First-principles data

Crystal	System	Functional	Remark	d(O–H) [angstrom]	d(O–Hf) [angstrom]	Vertical distance above the highest heavy atom of the adsorbate-free surface [angstrom]
α-cristobalite SiO2(101) with 4.9 single silanols per nm²	O atom (in C4H15HfN2O3Si; bonded to H and Hf; one of 2 alike) of the adsorbed product of the step Hf-O-H* + SiH(NMe2)3 → Hf-O-SiH(NMe2)2* + HNMe2 (earlier: HfCl4 binds at O-H and loses Cl as HCl, then H2O replaces the grafted group's Cl with OH, releasing HCl (three times)), coverage 0.61 per nm²	r2SCAN+rVV10	the product may have lower forms	0.96	1.93	2.6